| Crystal | Case | Functional | Remark | Electronic reaction energy [eV] | Reaction free energy with each gas at 1 bar (200 °C) [eV] | Reaction free energy with each gas at 1 bar (300 °C) [eV] | Reaction free energy with each gas at 1 bar (400 °C) [eV] |
|---|---|---|---|---|---|---|---|
| reaction Pt(acac)2(g) + 6 N2H4(g) → Pt(s) + 6 HCN(g) + 4 CO(g) + 7 H2(g) + 6 NH3(g) | acac: acetylacetonate | rev-vdW-DF2 | this method missed its lab check, putting depositions too far uphill | 6.64 | -6.91 | -9.22 | -11.54 |
| reaction CoCp2(g) + 4 SiH3Cl(g) → CoSi2(s) + 2 SiCl2(g) + 5 C2H2(g) + 6 H2(g) | - | rev-vdW-DF2 | this method missed its lab check, putting depositions too far uphill | 10.98 | 4.94 | 3.82 | 2.69 |
| reaction Ni(acac)2(g) + 8 O2(g) → Ni(s) + 10 CO2(g) + 7 H2(g) | acac: acetylacetonate | RPBE//rev-vdW-DF2 | this method missed its lab check, putting depositions too far uphill | -30.44 | -36.13 | -37.08 | -38.04 |
| reaction Hf(CH3O)(MeCp)2(CH3)(g) + 1/2 Si2H6(g) → HfSi(s) + 2 cyclo[C(CH2)CHCHCHCH](g) + HCHO(g) + 5/2 H2(g) + CH4(g) | - | optB88-vdW//rev-vdW-DF2 | this method missed its lab check, putting depositions too far uphill | 5.07 | 1.39 | 0.74 | 0.08 |